We ran HSE06 on tetragonal PbZnTe2 (#115) and found that its computed band gap is 0.89 eV.
We ran LDA on orthorhombic TiVP2 (#44) (under biaxial strain of +1.6% in the (010) plane) (remark: doubtful: the smearing may have much effect on the result) and found that its N(E) within ~0.2 eV of E_F is 0.920 states/eV per atom, its average Fermi velocity is 1.863 10⁵ m/s and its largest local magnetic moment (spin contribution) is 0.000 Bohr magnetons.